When a vacuum-separated ZrO2 (001) slab containing 6 cation layers and constructed from the monoclinic structure (space group P21/c) (1×2 cell, bare) is calculated with one-shot HSE06 on r²SCAN+rVV10 orbitals and geometries (remark: not checked against measurements; the k-mesh can miss a band edge), the mean electron affinity χ of the two faces, referenced to the bulk conduction band minimum is 3.33 eV.
When a vacuum-separated Hf0.5Zr0.5O2 (-101) slab containing 8 cation layers and constructed from the monoclinic structure (space group P21/c) (Hf and Zr in alternate planes, with 2 H2O taken up on each face per 35 Å² cell) is calculated with r²SCAN+rVV10 (remark: not checked against measurements; sensitive to the arrangement of H; the k-mesh can miss a band edge), the mean electron affinity χ of the two faces, referenced to the bulk conduction band minimum is 2.33 eV.
When a free-standing (112) film of 8 cation layers cut from tetragonal (P42/nmc) HfO2 (indexed on a 3.6 × 3.6 × 5.2 Å cell, at -3% biaxial strain, bare) is calculated with HSE06 on r²SCAN+rVV10 geometries (remark: not checked against measurements; it may have no barrier to the lower form; only metastable; the k-mesh can miss a band edge), the mean electron affinity χ of the two faces, referenced to the bulk conduction band minimum is 1.73 eV.